Simulation summary

According to r²SCAN, a Ga atom (with a share of the trapped electrons; neighbours O at 1.82, 1.85 and 1.91 Å; nearest metal Zn at 2.59 Å; 1.65 Å from the defect) at an O vacancy (charge 0; the missing O was bonded to 2 Ga and 2 Zn; nearest metals Ga at 1.4 Å, Ga at 1.6 Å, Zn at 2.1 Å, Zn at 2.5 Å and Zn at 3.3 Å) in amorphous In-Ga-Zn oxide (In:Ga:Zn = 1:3:6) (remark: not checked against measurements; a learned potential made the glass; with the core hole its sign may differ) has an initial-state Ga 1s core-level binding energy shift relative to the Ga average in the defect-free film of -0.02 eV and an initial-state chemical shift of the Ga 1s XPS binding energy from the same atom's defect-free value of 0.15 eV.
At the r²SCAN level, a Ga atom (bonded to 4 O; 2.86 Å from the defect) at an O vacancy (charge 0; the missing O was bonded to 1 In and 2 Ga; nearest metals Ga at 1.4 Å, In at 1.7 Å, Ga at 2.9 Å, Zn at 3.3 Å and Ga at 3.4 Å) in amorphous phase of In-Ga-Zn-O with 1:2:1 cation stoichiometry (remark: not checked against measurements; a learned potential made the glass; with the core hole its sign may differ) shows an initial-state Ga 1s core-level binding energy shift relative to the Ga average in the defect-free film of -0.01 eV and an initial-state chemical shift of the Ga 1s XPS binding energy from the same atom's defect-free value of 0.41 eV.
According to r²SCAN, a Ga atom (bonded to 4 O; 3.02 Å from the defect) at interstitial H (charge -1; as H on metal; nearest metals Ga at 1.6 Å, In at 1.9 Å, Ga at 2.7 Å, In at 2.9 Å and Ga at 3.0 Å) in a-InGaO (In:Ga = 1:1) (remark: not checked against measurements; a learned potential made the glass; usually not the lowest form at this charge; without the cell's charged background, about 0.2 eV higher per unit of positive charge; with the core hole its sign may differ) has an initial-state Ga 1s core-level binding energy shift relative to the Ga average in the defect-free film of 0.02 eV and an initial-state chemical shift of the Ga 1s XPS binding energy from the same atom's defect-free value of 0.05 eV.
At the r²SCAN level, a Ga atom (bonded to 4 O; 3.18 Å from the defect) at an O vacancy holding one H (charge -1; as H on metal; the missing O was bonded to 2 In, 1 Ga and 1 Zn; nearest metals Zn at 1.9 Å, Ga at 2.0 Å, In at 2.6 Å, In at 2.8 Å and Ga at 3.2 Å) in a-InGaZnO4 at a low density of 5.53 g/cm³ (remark: not checked against measurements; a learned potential made the glass; metals trap two of the electrons, and in HSE06 such forms are almost never as stable as charge +1; without the cell's charged background, about 0.2 eV higher per unit of positive charge; with the core hole its sign may differ) shows an initial-state Ga 1s core-level binding energy shift relative to the Ga average in the defect-free film of 0.50 eV and an initial-state chemical shift of the Ga 1s XPS binding energy from the same atom's defect-free value of 0.17 eV.